* gaseous WCl5(thf)⁻, triplet, anion of: pentachloro(tetrahydrofuran)tungsten: ωB97X-D3(BJ) largest chlorine–tungsten–oxygen bond angle 180 deg